DFT results

| formula | theory | remark | Hf 4f7/2 core ionization energy at an interior site around 4 Å deep (from the vacuum level, calibrated to one experimental peak) [eV] |
|---|---|---|---|
| HfO₂(1̄11) (monoclinic, clean surface) | r²SCAN ΔSCF on r²SCAN+rVV10 geometries | its lab check passed, but had no case like this; its calibration, in a metal, may not carry over | 21.57 |